First-principles data

Q: What does PET-OMat-S (machine-learned potential) give for CrN3NbTi (P3m1) (biaxial ε∥ = -3%, (0001) plane)?
A: The strain energy is 18.42 meV per atom and the average in-plane normal stress (+ tensile, − compressive) is -10.29 GPa.

Q: What does DFT-PBE give for As2In3Sb (Imm2) (-2% axial strain in the [100] direction)?
A: The strain energy is 2.557 meV per atom and the uniaxial stress σ (positive in tension) is -1.291 GPa.

Task: estimate the MACE-MPA-0 (machine-learned potential) result for α-Ga4GeO8 (biaxial ε∥ = +2%, (010) plane).
Answer: strain energy 7.105 meV per atom and average in-plane normal stress (+ tensile, − compressive) 4.929 GPa

Task: estimate the DFT (LDA) result for spinel Ga2MgO4 (Fd-3m) (biaxial ε∥ = +3%, (001) plane).
Answer: strain energy 10.94 meV per atom and average in-plane normal stress (+ tensile, − compressive) 5.789 GPa

Task: estimate the MACE-MPA-0+D3(BJ) (machine-learned potential) result for ordered LaTa0.5Nb0.5O4 (P2) (-0.5% axial strain in the [001] direction).
Answer: strain energy 0.187 meV per atom and uniaxial stress σ (positive in tension) -0.832 GPa

Task: estimate the PBE+D3(BJ) result for Sb2Se2Te (R3m) (biaxial ε∥ = +1.5%, (0001) plane).
Answer: strain energy 3.163 meV per atom and average in-plane normal stress (+ tensile, − compressive) 1.215 GPa

Q: What does PET-MAD-S 1.6+D3(BJ) (machine-learned potential) give for ordered GaP0.6As0.4 (R3m) (biaxial ε∥ = +1.2%, (0001) plane)?
A: The strain energy is 3.095 meV per atom and the average in-plane normal stress (+ tensile, − compressive) is 1.960 GPa.

Q: What does DFT-PBE give for a freestanding sheet of HfS2Se2Sn (in-plane uniaxial ε = +3%, ⊥ shortest lattice translation)?
A: The strain energy is 4.677 meV per atom and the uniaxial stress as force per unit width (positive for tension) is 1.064 N/m.